We ran r2SCAN with HSE06 band edges on monoclinic titanium tin oxide (TiSnO<sub>4</sub>) (space group Cm, monoclinic) (remark: only lower bounds) and found that its n type limit below conduction band is -0.10 eV.

When rhombohedral BaZn<sub>3</sub>V<sub>2</sub>O<sub>8</sub>(OH)<sub>2</sub> (space group R-3m, rhombohedral) is calculated with r2SCAN with HSE06 band edges (remark: By its imaginary polar vibration the perfect crystal would distort at 0 K, and these numbers are for the undistorted form), the n type limit below conduction band is 1.29 eV.